{"formula": "orthorhombic Fe5Pt4Ni(110) surface", "sg": "Pmmm", "case": "6.5 Å film", "xc": "DFT-r2SCAN", "magnetization M [μB per atom]": 1.8}
{"formula": "Fe", "case": "(0001)-oriented film, about 8 Å thick, with In for the outermost Fe", "xc": "DFT-HSE06", "magnetization M [μB per atom]": 1.4}
{"formula": "tetragonal PrLiIn5", "sg": "P4/mmm", "xc": "optPBE-vdW", "magnetization M [μB per atom]": 0.3}
{"formula": "monoclinic FeNb2O6(001) surface", "sg": "C2/m", "case": "6.0 Å film", "xc": "LDA+U", "magnetization M [μB per atom]": 0.4}
{"formula": "orthorhombic GdCoPb2Si", "sg": "Fmm2", "xc": "DFT-PBEsol", "magnetization M [μB per atom]": 1.4}
{"formula": "B20 CrGe", "sg": "P213", "xc": "DFT-r2SCAN", "magnetization M [μB per atom]": 0.9}
{"formula": "hexagonal VS(11-20) surface", "sg": "P-6m2", "case": "7.8 Å film", "xc": "DFT-PBEsol", "magnetization M [μB per atom]": 0.4}
{"formula": "monoclinic CuMnBiSe3(010) surface", "sg": "P21/m", "case": "7.8 Å film", "xc": "DFT-HSE06", "remark": "not the ground state", "magnetization M [μB per atom]": 0.8}
{"formula": "CoPt3", "sg": "Pm-3m", "case": "(111) surface, 11.1 Å film", "xc": "DFT-HSE06", "magnetization M [μB per atom]": 0.8}
{"formula": "NbNi8", "case": "(100)-oriented film, about 11 Å thick ({110} on the underlying cubic axes), with Cu for the outermost Ni", "xc": "HSEsol", "magnetization M [μB per atom]": 0.3}
{"formula": "orthorhombic GdCrO3(100) surface", "sg": "Pnma", "case": "11.0 Å film", "xc": "HISS", "remark": "not the ground state", "magnetization M [μB per atom]": 2.0}
{"formula": "L12 VCo3(111) surface", "case": "6.0 Å film", "xc": "DFT-PBEsol", "remark": "doubtful", "magnetization M [μB per atom]": 0.6}